Calculations on Zn$_{2}$Hg$_{3}$Te$_{5}$ (No. 119) with HLE16 yield a direction-averaged hole mass m$_{h}$ (harmonic mean) of 0.142 mₑ.